Calculated properties

## AgCs2CuTe2 (space group P-6m2, no. 187)
DFT-HSE06 results
calculated electronic band gap: 1.32 eV